Computed values

MgLa$_2$CoC (space group P4/mmm) / r²SCAN / lattice constant a: 5.480 Å / lattice constant c: 3.652 Å
Cs2TcBr4I2 (space group I4/mmm), neutral Cs vacancy, 36-atom cell / GGA-PBEsol (remark: doubtful: a missing or small moment may come from starting with too little spin, or none) / density of states within about 0.4 eV of the Fermi level: 0.783 states/eV per atom
Zr$_2$N$_2$O (space group I4/mmm) / HSE06 / volume: 18 Å³/atom
TiBi$_2$FeO$_6$ (space group R3) / TM / computed gap between filled and empty levels: 0.000 eV
Ga$_2$Al$_3$N$_4$P (space group I-4m2), N-site As (As$_{\mathrm{N}}$) (next to 4 Al), 1 out of 20 / r²SCAN (remark: doubtful) / substitution energy: 4.0 eV
Zr$_2$Ga (space group P6$_3$/mmc), (10-10) face, 12.5 Å thick layer / LDA / work function: 3.9 eV
ZnNbF$_6$ (space group R-3) / MVS / density of states within about 0.2 eV of the Fermi level: 1.650 states/eV per atom
MgPb$_2$SnSe$_4$ (space group P-1), neutral Se vacancy (V$_{\mathrm{Se}}$) (next to 1 Mg, 3 Pb and 2 Sn), supercell of 32 atoms / HSE06 / mean outward shift of the defect site's first shell of neighbours: -0.089 Å / largest shift of a host atom: 0.366 Å
Sr$_3$ZrAl$_2$O$_9$ (space group P-3m1), neutral Al vacancy (V$_{\mathrm{Al}}$), supercell of 45 atoms / r²SCAN+rVV10 / density of states within about 0.4 eV of the Fermi level: 0.696 states/eV per atom
Co$_5$Ni$_2$, slab model of the (001) surface, approx. thickness: 11 Å, orientation: {210} (parent cubic basis), substitution: Cu for outermost Co / HISS / computed band gap: 0.0 eV
Sc$_2$S$_3$ (space group R-3), neutral Sc vacancy (V$_{\mathrm{Sc}}$) (site 3 of 3), supercell of 30 atoms / AM05 (remark: doubtful: the moment doesn't fit the electron count, so bands are partly filled on this k-mesh) / net spin moment of the cell: 1.261 μB / largest spin moment on one atom: 0.155 μB
Cd$_2$Sn$_4$Zn$_2$O$_7$N (space group P1), pair in the close arrangement / LDA / computed widest gap near the Fermi level: 0.748 eV / computed gap between filled and empty levels: 0.748 eV
Ge2As2Te5 (space group P-3m1), Cr substituting for Ge, 1 in 8 / r²SCAN / computed gap between filled and empty levels: 0.000 eV
In4GaAs5 (space group R3m), (11-20) surface, 4.2 Å film / LAK (remark: doubtful: it includes the strain energy of another functional's geometry) / surface energy: 0.4 J/m2
Cs3AuGe4 (space group Pmmn), (100) surface, 14.2 Å film / HISS / computed band gap: 1.0 eV
Hf$_2$WCr$_3$ (space group R-3m), Hf-site Zr (Zr$_{\mathrm{Hf}}$), 12.5% Zr doping / GGA-PBEsol / density of states within about 0.4 eV of the Fermi level: 0.685 states/eV per atom